| Crystal | Case | Theory | Result |
|---|---|---|---|
| first transition state in the aqueous cleavage of the Ge-O bond of Ge(OH)3-OSiH3 (a cluster model of SiGe's oxide) by water | 2 further explicit waters, in pure water, associative path; at this point: Ge-O forms | ωB97M-V/SMD//B3LYP-D4 | Wiberg bond index of the Ge–O bond to the leaving group 0.72; intrinsic atomic orbital (IAO) charge on the Ge center 1.77 e; IAO charge on the leaving O -0.98 e; bond order (Wiberg) of the nascent Ge–O bond 0.10 |
| the second transition state in the aqueous cleavage of the Ge-O bond of Ge(OH)-OGeOH (a cluster model of GeO) by acid hydrolysis with H3O⁺ | 3 further explicit waters, etchant at 1 mol/L, associative path; at this point: H transfer | ωB97M-V/SMD//B3LYP-D4 | Wiberg bond index of the Ge–O bond to the leaving group 0.64; intrinsic atomic orbital (IAO) charge on the Ge center 0.90 e; IAO charge on the leaving O -0.82 e |
| second intermediate in the aqueous cleavage of the Ge-O bond of Ge(OH)3-OSiH3 (a cluster model of SiGe's oxide) by H3PO4 | 4 further explicit waters, etchant at 1 mol/L, associative path; at this point: adduct | ωB97M-V/SMD//B3LYP-D4 | Wiberg bond index of the Ge–O bond to the leaving group 0.27; intrinsic atomic orbital (IAO) charge on the Ge center 1.74 e; IAO charge on the leaving O -0.84 e |
| first intermediate in the aqueous cleavage of the Ge-O bond of Ge(OH)3-OSiH3 (a cluster model of SiGe's oxide) by water | 4 further explicit waters, in pure water, associative path; at this point: adduct | ωB97M-V/SMD//B3LYP-D4 | Wiberg bond index of the Ge–O bond to the leaving group 0.64; intrinsic atomic orbital (IAO) charge on the Ge center 1.73 e; IAO charge on the leaving O -1.00 e |
| second transition state in the aqueous cleavage of the Ge-O bond of GeH2(GeH3)-OH (a cluster model of germanium) by OH⁻ | 3 further explicit waters, etchant at 1 mol/L, associative path; at this point: Ge-O breaks and H transfer | ωB97M-V/SMD//B3LYP-D4 | Wiberg bond index of the Ge–O bond to the leaving group 0.22; intrinsic atomic orbital (IAO) charge on the Ge center 0.67 e; IAO charge on the leaving O -0.87 e |
| fifth transition state in the aqueous cleavage of the Ge-O bond of GeF3-OSi(OH)3 (a cluster model of a silicate of Ge) by HCl | 3 further explicit waters, etchant at 1 mol/L, its parts already together, associative path; at this point: Ge-O breaks | ωB97M-V/SMD//B3LYP-D4 | Wiberg bond index of the Ge–O bond to the leaving group 0.05; intrinsic atomic orbital (IAO) charge on the Ge center 1.70 e; IAO charge on the leaving O -0.89 e |
| Ge(OH)₃-OGe(OH)₃ cluster model of GeO₂ at the fourth transition state of its aqueous Ge-O bond cleavage by H₃PO₄ | 1 further explicit water, etchant at 1 mol/L, associative path; at this point: Ge-O breaks | ωB97M-V/SMD//B3LYP-D4 | Wiberg bond index of the Ge–O bond to the leaving group 0.13; intrinsic atomic orbital (IAO) charge on the Ge center 1.78 e; IAO charge on the leaving O -0.82 e |